Within rev-vdW-DF2//r2SCAN+rVV10, the reaction Si-H* + AlMe2(OiPr) → Si-AlMe(OiPr)* + CH4 (ligand exchange on a hydrogen-ended surface) on hydrogen-terminated Si(111) surface with one H atom bonded to each topmost Si (A_cell = 1.15 nm²) (remark: not checked against measurements) is found to have a reactant adsorption energy (negative if bound) of -0.52 eV, a ΔE_rxn (separated reactants → separated products) of -0.76 eV, a pre-desorption reaction energy E_rxn (vs. separated reactants) of -0.90 eV and a desorption energy of the gas-phase product of 0.14 eV.
The etch step (*O)2SiF(OH) + HCl(g) → (*O)SiClF(OH) + *OH (HCl breaking the Si-O back bond) on amorphous SiO₂ with an OH coverage of 4.1 nm⁻² (site with one Si atom initially bonded to one F (1.59 Å) and three O (1.59, 1.61, 1.63 Å), 1.45 nm² surface cell) was studied in ωB97M-V//r2SCAN+rVV10 with a CCSD(T) cluster correction (remark: not checked against measurements; one patch of a glass that a learned potential made; one site of one small amorphous model; the reference surface relaxed to a lower form; the surface is metastable, as it has a lower form), where its adsorption energy before reaction (negative if bound) equals -0.41 eV and its product energy with respect to the separated reactants equals 0.40 eV.